Computed values

Formula, Symmetry, Functional, Volume [Å³/atom]
Sr6ZrO8, Fm-3m, HSE06 hybrid DFT, 17